formula & space group & theory & V/N [Å^3/atom] \\
\hline
In$_3$P$_2$As & #44 & r²SCAN+D3(BJ)-ATM & 26.3 \\
NaGaOS & #156 & DFT-PBEsol & 16.9 \\
BaSrHfZrO$_6$ & #216 & DFT (LDA) & 13.9 \\
TiRuCoNi & #216 & PET-OMat-S (machine-learned potential) & 12.9 \\